crystal & theory & remark & ΔH_298K for the reaction [kJ/mol] \\
\hline
the gas-phase reaction AlEt2Cl + H2O → AlEtCl(OH) + C2H6 & CCSD(T)//PBE0-D3(BJ) & not checked against measurements & -148.1 \\